A Zn atom (bonded to 4 O; 3.15 Å from the defect) at an O vacancy (charge +2; the missing O was bonded to 2 In, 1 Ga and 1 Zn; nearest metals Zn at 2.3 Å, In at 2.5 Å, In at 2.7 Å, Ga at 2.9 Å and In at 3.1 Å) in amorphous 3:1:1 indium-gallium-zinc oxide was studied in LAK on r²SCAN geometries (remark: such values missed their lab check; a learned potential made the glass), where its C_Q(⁶⁷Zn) equals 16.7 MHz. Within r2SCAN, interstitial Ni at the core of the pure-edge Lomer dislocation with Ga core atoms in GaP (gallium phosphide) in F-43m (Burgers vector 1/2⟨110⟩, line along ⟨110⟩, glide plane (001), core structure: 5/7 ring, one defect per 15.4 Å of line) (remark: not checked against measurements; the crystal between the cell's cores is strongly sheared) is found to have a charge transition level ε(+1/0) in the bulk, relative to the VBM of 0.22 eV. gaseous In(NH3) (name: ammineindium) was studied in binary-encounter-Bethe (BEB) theory on G0W0 levels//ωB97X-D3(BJ) (remark: not checked against measurements), where its peak position of the electron-impact ionization cross section equals 58 eV. the tetragonal (P42/nmc) phase of Hf0.75Zr0.25O2 doped with Sc on 12.5% of cation sites, with 3.12% of the O sites vacant for charge compensation (0 GPa, Hf21Zr7Sc4O62 quasirandom supercell, single configuration) was studied in PBEsol (remark: not checked against measurements), where its smallest of the three pseudocubic lattice parameters equals 5.056 Å, its middle pseudocubic lattice parameter equals 5.058 Å and its max(apc, bpc, cpc) equals 5.113 Å.